Computed values

compound, system, functional, remark, energy relative to AbC AcB stacking [meV per unit cell], interlayer spacing between the facing atomic planes [Å]
"2L PtSe2 (antiparallel, AbC CbA)", "at +2% biaxial strain, sites lettered from the bottom, anions in capitals", r2SCAN+rVV10, not checked against measurements, 125.46, 3.840